BiSbOS2 [P21/m] / r2SCAN+rVV10, averaged at 300 K / average hole effective mass 0.22 mₑ
NbRbOI4 [C2, #5] / r2SCAN, averaged at 300 K / average hole effective mass 1.09 mₑ
GaCdPS [Pmn21, #31] / a calculation of effective masses (r2SCAN on HSE06's structure, without spin-orbit coupling) / average hole effective mass 0.40 mₑ / electron DOS mass 0.14 mₑ / electron effective mass in the lightest direction 0.13 mₑ / effective electron mass mn* in the direction of largest mass 0.16 mₑ / vertical energy gap from the conduction band edge to the next band up 0.70 eV / hole DOS mass 0.83 mₑ
GaBaSbO [Pmn21, #31] / r2SCAN, averaged at 300 K / average hole effective mass 0.28 mₑ
SrZrN2 [P4/nmm] / r2SCAN, averaged at 300 K / average hole effective mass 0.69 mₑ
Sr2Sb2O2Se3 [C2/m, #12] / r2SCAN, averaged at 300 K / average hole effective mass 0.37 mₑ
Ag2ZnTeI2 [P3m1] / r2SCAN+rVV10, averaged at 300 K / average hole effective mass 0.67 mₑ
AlSbO4 (aluminium antimonate) [I41md, #109] / r2SCAN, averaged at 300 K / average hole effective mass 1.48 mₑ
NbSbO4Cl2 [Pm, #6] / r2SCAN+rVV10, averaged at 300 K / average hole effective mass 1.76 mₑ
Li4FeSb2 [P4122] / r2SCAN, averaged at 300 K / average hole effective mass 0.44 mₑ
cubic caesium silver bismuth chloride / r2SCAN+rVV10, averaged at 300 K / average hole effective mass 0.46 mₑ
Zn2GaSbO6 [R3] / r2SCAN, averaged at 300 K / average hole effective mass 3.37 mₑ
Hg2AgAsI2 [I-42d, #122] / r2SCAN+D4, averaged at 300 K / average hole effective mass 0.89 mₑ
MgGa2Ge2O8 [Cmce] / r2SCAN, averaged at 300 K / average hole effective mass 2.48 mₑ
wolframite-type zinc tungsten oxide / a calculation of effective masses (r2SCAN on HSE06's structure, without spin-orbit coupling) / average hole effective mass 2.25 mₑ / electron DOS mass 1.60 mₑ / electron effective mass in the lightest direction 1.11 mₑ / effective electron mass mn* in the direction of largest mass 3.54 mₑ / vertical energy gap from the conduction band edge to the next band up 0.89 eV / hole DOS mass 7.37 mₑ
CdCaI4 [P2/m, #10] / r2SCAN+rVV10, averaged at 300 K / average hole effective mass 1.29 mₑ